DFT results

HSE06+BSE run on CH₆N₃O₄Re (P1̄, no. 2), at 2 GPa finished: binding energy of the lowest direct exciton = 1.799 eV, reflectance at 589 nm = 9.052 %, refractive index at 589 nm = 1.861